Ga₅P₃Sb₂ (R3m, no. 160); PBEsol (remark: doubtful); lattice contribution to the c-axis thermal conductivity at room temperature: 10.81 W m⁻¹ K⁻¹